First-principles data

Task: estimate the r²SCAN result for orthorhombic ordered Hf0.5Zr0.5B2 (Pmmm).
Answer: EFG V_zz (Hf) 10.6 ×10²¹ V/m², η of the EFG at Hf 0.11, Hf quadrupolar coupling constant C_Q (absolute value) 862 MHz, highest nuclear quadrupole resonance frequency of hafnium 184 MHz, EFG V_zz (Zr) 4.22 ×10²¹ V/m² and η of the EFG at Zr 0.09